Cs2TlCd2Br7 in I4/mmm by r²SCAN with spin–orbit coupling -> hole-band spin splitting 0.00 meV, valence-band linear Rashba/Dresselhaus spin-splitting coefficient 0.00 eV Å, spin splitting ΔCB 0.00 meV, spin-splitting parameter α of the conduction band 0.00 eV Å
triclinic Sr5Mo2N7 in P-1 by r²SCAN with spin–orbit coupling -> hole-band spin splitting 0.00 meV, valence-band linear Rashba/Dresselhaus spin-splitting coefficient 0.00 eV Å, spin splitting ΔCB 0.00 meV, spin-splitting parameter α of the conduction band 0.00 eV Å
olivine dilithium tetrachlorozincate by r²SCAN with spin–orbit coupling -> hole-band spin splitting 0.00 meV, valence-band linear Rashba/Dresselhaus spin-splitting coefficient 0.00 eV Å, spin splitting ΔCB 0.00 meV, spin-splitting parameter α of the conduction band 0.00 eV Å
Rb2TlScF6 in R-3 by r²SCAN with spin–orbit coupling -> hole-band spin splitting 0.00 meV, valence-band linear Rashba/Dresselhaus spin-splitting coefficient 0.00 eV Å, spin splitting ΔCB 0.00 meV, spin-splitting parameter α of the conduction band 0.00 eV Å
monoclinic Bi2Pd(SeO3)4 in P2_1/c by r²SCAN with spin–orbit coupling -> hole-band spin splitting 0.00 meV, valence-band linear Rashba/Dresselhaus spin-splitting coefficient 0.00 eV Å, spin splitting ΔCB 0.00 meV, spin-splitting parameter α of the conduction band 0.00 eV Å
monoclinic RuPS in P2_1/c by r²SCAN with spin–orbit coupling -> hole-band spin splitting 0.00 meV, valence-band linear Rashba/Dresselhaus spin-splitting coefficient 0.00 eV Å, spin splitting ΔCB 0.00 meV, spin-splitting parameter α of the conduction band 0.00 eV Å
Sr5GeBi2 in Pnma by r²SCAN with spin–orbit coupling -> hole-band spin splitting 0.00 meV, valence-band linear Rashba/Dresselhaus spin-splitting coefficient 0.00 eV Å, spin splitting ΔCB 0.00 meV, spin-splitting parameter α of the conduction band 0.00 eV Å
orthorhombic Cs2KAgO2 in Pnnm by r²SCAN with spin–orbit coupling -> hole-band spin splitting 0.00 meV, valence-band linear Rashba/Dresselhaus spin-splitting coefficient 0.00 eV Å, spin splitting ΔCB 0.00 meV, spin-splitting parameter α of the conduction band 0.00 eV Å